With HSE06//r²SCAN+rVV10, we obtain for initially bare m-HfO$_{2}$(-111) at an oxygen replacement density of 3.1 nm⁻², with 2 F taking the place of each O (in-plane supercell area: 1.31 nm2) a valence band maximum of the slab relative to vacuum of -8.12 eV and a LUMO level of the slab relative to vacuum of -2.53 eV. Calculations on the reaction Sn-O-H* + HfCl4 → Sn-O-HfCl3* + HCl (next cycle's ligand exchange; following O-H* + SnCl4 → O-SnCl3* + HCl and then O-SnCl3* + H2O → O-SnCl2(OH)* + HCl and then O-SnCl2(OH)* + H2O → O-SnCl(OH)2* + HCl and then O-SnCl(OH)2* + H2O → O-Sn(OH)3* + HCl; the grafted Sn is bonded to one O and one OH of the surface) on alpha-cristobalite SiO$_{2}$ (101) surface, single silanol coverage 4.9 /nm² (1.63 nm² simulation cell) with transition-state theory on ωB97M-V//r²SCAN+rVV10 (remark: r2SCAN+rVV10 missed its lab check on barriers; a lower path may exist; the products lie above the transition state) yield a log10 of the rate coefficient in s⁻¹ for crossing the barrier out of the adsorbed state at 100 °C of 0.8, a log10 of the rate coefficient in s⁻¹ for crossing the barrier out of the adsorbed state at 200 °C of 3.5, a log10 of the rate coefficient in s⁻¹ for crossing the barrier out of the adsorbed state at 300 °C of 5.3 and a log10 of the rate coefficient in s⁻¹ for crossing the barrier out of the adsorbed state at 400 °C of 6.5. Calculations on gaseous ZrCl3I⁺ (doublet, cation of: trichloroiodozirconium) with ωB97X-D3(BJ) yield a charge on the Zr atom from Hirshfeld population analysis (HPA) of 0.70 e, a lowest Cl Hirshfeld atomic charge of -0.06 e, a max. Hirshfeld charge on one Cl atom of -0.05 e, a charge on the I atom from Hirshfeld population analysis (HPA) of 0.46 e, a net Hirshfeld spin population at the Zr site of 0.00 and a minimum Hirshfeld atomic spin population ρ$_{s}$(Cl) of 0.00. With RPBE, we obtain for the Ta-vacancy pair (Ta$_\text{Zr}$–V$_\text{Zr}$) in rocksalt ZrN (space group Fm-3m) (most stable configuration on the diffusion path) (remark: a rival form or path lies close; not checked against measurements) a lowest eigenvalue of the elastic dipole tensor (positive for lattice expansion) of -9.5 eV, a second-largest principal component of the elastic dipole tensor (positive if the defect expands the lattice) of -9.5 eV and a largest principal value of the elastic dipole tensor (positive for lattice expansion) of -9.1 eV. With r²SCAN+rVV10, we obtain for zinc blende GaN with Zn on 16.7% of the cation sites and Ta on 8.33% of the cation sites (stress-free, one quasi-random Ga36Zn8Ta4N48 cell) an effective coordination number of N of 3.9 and an average bond length of N of 1.957 Å. With HSE06 on r²SCAN geometries, we obtain for an O atom (bonded to 1 Ga and 3 Zn; 2.95 Å from the defect) at an O vacancy holding one H (charge +1; as H on metal; the missing O was bonded to 4 Zn; nearest metals Zn at 2.0 Å, Zn at 2.0 Å, Zn at 2.0 Å, Zn at 3.0 Å and Zn at 3.4 Å) in amorphous phase of In-Ga-Zn-O with 1:1:4 cation stoichiometry (remark: such values missed their lab check; a learned potential made the glass) a ¹⁷O C_Q of 2.23 MHz. With ωB97X-D3(BJ), we obtain for gaseous BClI2 (name: chlorodiiodoborane) a charge on the B atom from Hirshfeld population analysis (HPA) of 0.06 e, a charge on the Cl atom from Hirshfeld population analysis (HPA) of -0.04 e and a per-atom I Hirshfeld charge of -0.01 e. With r²SCAN+rVV10, we obtain for As_1 on clean InAs(110) (remark: this method missed its lab check on barriers; a lower route may have been missed) an E$_{d}$ (hopping, second easiest direction) of 1.043 eV.